DFT results

Ba2SrCa (F-43m) was studied in HISS+SOC, where its electronic density of states near the Fermi level (within about 0.2 eV) equals 1.217 states/eV per atom. Within LDA, In₂GaP₃ (I4̄m2) (-1.5% isotropic strain within the (001) plane) is found to have a volume of 22.7 A^3/atom.